DFT results

r2SCAN+rVV10 predicts that the reaction C3H7Cl2Si* + H2 → C3H8Cl2Si + H* at a full inhibitor layer of trichloro(propyl)silane (bound by Si(nPr)Cl3 → SiC3H7Cl2* + Cl*; 1.7 per nm²) on bare TiN(100) (1.78 nm² cell) has a Bader charge of the reacting Si atom at the transition state of 2.27 e.

rev-vdW-DF2//r2SCAN+rVV10 predicts that the reaction O-[C10H23Si]* + HfCl4 → O-HfCl3* + [C10H23Si]Cl at a full inhibitor layer of (dimethylamino)dimethyl(octyl)silane (bound by SiMe2(nOct)(NMe2) + H* → SiC10H23* + C2H7N; 2.8 per nm²), less one molecule per cell, on a-SiO2 with an OH site density of 4.1 sites/nm² (surface cell area 1.45 nm²) (remark: not checked against measurements; an unconfirmed saddle; one patch of a glass that a learned potential made; the reference layer relaxed to a lower form; the slab has a lower form) has a transition-state energy (relative to the separated reactants) of 1.34 eV and an activation barrier (from the adsorbed state) of 2.07 eV.

transition-state theory on optB88-vdW//r2SCAN+rVV10 gives the reaction Hf(NMe2)4 → C8H23HfN4* + H* (by C-H scission; Hf(NMe2)4 = tetrakis(dimethylamido)hafnium) at a full inhibitor layer of acetone (bound by acetone → C3H5O* + ½ H2; 4.7 per nm²) on bare W(110) (1.48 nm² cell, gas at 10 Pa) (remark: not checked against measurements; an unconfirmed saddle; with estimated vibrations) a log10 of the rate constant of the reaction from the adsorbed state in s⁻¹ (250 °C) of -8.7.

transition-state theory on HSE06-D3(BJ)//r2SCAN+rVV10 predicts that the reaction MoO2Cl2 → MoO2Cl* + Cl* on F-terminated amorphous HfO2 (6.7 F nm⁻²) (supercell area 1.19 nm², p_gas = 10 Pa) (remark: r2SCAN+rVV10 missed its lab check on sticking probabilities; includes a rearrangement of the surface; one patch of a glass that a learned potential made; the product can fall back, so it assumes a further step that takes 1 s; the slab has a lower form; with estimated vibrations) has a log10 of the net rate per site in s⁻¹, ignoring competing reactions (150 °C) of -6.4, a log10 of the net rate per site in s⁻¹, ignoring competing reactions (250 °C) of -2.7, a log10 of the net rate per site in s⁻¹, ignoring competing reactions (350 °C) of -0.9 and a log10 of the net rate per site in s⁻¹, ignoring competing reactions (450 °C) of -2.0.

RPBE//r2SCAN+rVV10 predicts that the reaction C4H9S* → C4H9* + S* at a full inhibitor layer of butanethiol (bound by BuSH → C4H9S* + ½ H2; 5.0 per nm²) on Mo(110) with a (2×1) array of threefold-coordinated O adatoms at a coverage of 0.5 ML (surface cell area 1.82 nm²) (remark: r2SCAN+rVV10 missed its lab check on layers' densities and losses) has an activation barrier of 1.06 eV.

transition-state theory on rev-vdW-DF2//r2SCAN+rVV10 predicts that the reaction RuO4 → RuO4* (between the inhibitors) at a full inhibitor layer of 1-octanethiol (bound by OctSH → C8H17S* + ½ H2; 5.7 per nm²) on bare ruthenium(0001) (supercell area 1.57 nm², p_gas = 10 Pa) (remark: not checked against measurements; from a constrained structure, not a true saddle; the adsorbed precursor is ionized, so this holds only at about one per cell; the inhibitors move aside, over an unknown barrier; the top may be a constrained point on the way into the layer; with estimated vibrations) has a log10 of the rate constant of the reaction from the adsorbed state in s⁻¹ (250 °C) of 2.3.

transition-state theory on optB88-vdW//r2SCAN+rVV10 gives the reaction C4H11O3Si* + H2O → Si(nBu)(OH)3 + OH* at a full inhibitor layer of butyltrihydroxysilane (bound by Si(nBu)(OH)3 + NH2* → SiC4H11O3* + NH3; 3.4 per nm²) on a-Si3N4 with 4.3 NH2/nm² and 4.3 NH/nm² (supercell area 1.16 nm², p_gas = 10 Pa) (remark: r2SCAN+rVV10 missed its lab check on layers' densities and losses; its edge-sharing tetrahedra may be unusually reactive; one patch of a glass that a learned potential made; the slab has a lower form) a log10 of the net rate per site in s⁻¹, ignoring competing reactions (150 °C) of -14.9, a log10 of the net rate per site in s⁻¹, ignoring competing reactions (250 °C) of -12.1, a log10 of the net rate per site in s⁻¹, ignoring competing reactions (350 °C) of -10.2 and a log10 of the net rate per site in s⁻¹, ignoring competing reactions (450 °C) of -8.8.

transition-state theory on HSE06-D3(BJ)//r2SCAN+rVV10 predicts that the reaction O-H* + AsH3 → O-AsH2* + H2 (with that O pulled off the surface in the product's settled form, so that the unit has no bond to the surface) on a-Al2O3 with an OH site density of 7.2 sites/nm² (supercell area 1.11 nm², p_gas = 10 Pa) (remark: r2SCAN+rVV10 missed its lab check on sticking probabilities; a lower path may exist; a product has no bond to the surface, and might desorb; includes a surface proton's move; one patch of a glass that a learned potential made; the slab has a lower form) has a log10 of the reverse rate constant in s⁻¹ (250 °C) of -0.2.

transition-state theory on optB88-vdW//r2SCAN+rVV10 gives the reaction C5H13O2Si* + H2O → C5H14O2Si + OH* at a full inhibitor layer of trimethoxy(propyl)silane (bound by Si(nPr)(OMe)3 → SiC5H13O2* + CH3O*; 1.3 per nm²) on bare C54-TiSi2(001) slab (supercell area 1.57 nm², p_gas = 10 Pa) (remark: r2SCAN+rVV10 missed its lab check on layers' densities and losses; the slab has a lower form) a log10 of the net rate per site in s⁻¹, ignoring competing reactions (150 °C) of 2.3, a log10 of the net rate per site in s⁻¹, ignoring competing reactions (250 °C) of 3.6, a log10 of the net rate per site in s⁻¹, ignoring competing reactions (350 °C) of 3.3 and a log10 of the net rate per site in s⁻¹, ignoring competing reactions (450 °C) of 3.1.

transition-state theory on optB88-vdW//r2SCAN+rVV10 predicts that the reaction [C5H14NSi]* + HfCl4 → Cl* + [C5H14NSi]HfCl3* at a full inhibitor layer of (dimethylamino)trimethylsilane (bound by SiMe3(NMe2) → SiC5H14N* + ½ H2; 1.9 per nm²) on bare copper(110) (supercell area 1.08 nm², p_gas = 10 Pa) (remark: not checked against measurements; from a constrained structure, not a true saddle; the top may be a constrained point on the way into the layer; with estimated vibrations) has a Arrhenius activation energy of the reaction from the adsorbed state (250 °C) of 0.42 eV, a log10 of the rate constant of the reaction from the adsorbed state in s⁻¹ (250 °C) of 9.1, a log10 of the reverse rate constant in s⁻¹ (250 °C) of 7.5 and a log10 of the forward rate per site in s⁻¹, ignoring the reverse reaction (250 °C) of 4.0.

optB88-vdW//r2SCAN+rVV10 gives the reaction Ru(EtCp)(dmpd) → Ru(EtCp)* + dmpd* (Ru(EtCp)(dmpd) = (2,4-dimethylpentadienyl)(ethylcyclopentadienyl)ruthenium) on bare cubic TaN(100), distorted (1.54 nm² cell) (remark: not checked against measurements; its electronic state is in doubt; the ideal slab's distortion is peculiar to this cell) a reaction energy (from the separated reactants to the adsorbed products) of -3.51 eV.

transition-state theory on HSE06-D3(BJ)//r2SCAN+rVV10 gives the reaction O-[C3H9Si]* + MoCl5 → O-MoCl4* + [C3H9Si]Cl at a full inhibitor layer of (dimethylamino)trimethylsilane (bound by SiMe3(NMe2) + H* → SiC3H9* + C2H7N; 2.8 per nm²) on OH-terminated wurtzite ZnO(0001) with a bridging hydroxyl density of 5.6 nm⁻² (supercell area 1.44 nm², p_gas = 10 Pa) (remark: not checked against measurements; a surface atom is drawn up, over an unknown barrier; from a constrained structure, not a true saddle; its electronic state is in doubt; may be too low, as electrons probably enter the slab's coarsely sampled conduction band; other bonds change too; the polar slab has an unscreened field; the top may be a constrained point on the way into the layer; with estimated vibrations) a Arrhenius activation energy of the reaction from the adsorbed state (400 °C) of 1.66 eV, a log10 of the rate constant of the reaction from the adsorbed state in s⁻¹ (400 °C) of -1.1, a log10 of the reverse rate constant in s⁻¹ (400 °C) of -15.6 and a log10 of the reaction probability per collision (400 °C) of -16.0.

r2SCAN+rVV10 gives tricarbonyl(2,3-dimethylbutadiene)ruthenium adsorbed on a-InGaZnO4 with an OH site density of 6.9 sites/nm² (surface cell area 1.16 nm²) (remark: not checked against measurements; one patch of a glass that a learned potential made; the slab has a lower form) a molecular adsorption energy (negative if bound) of -0.93 eV.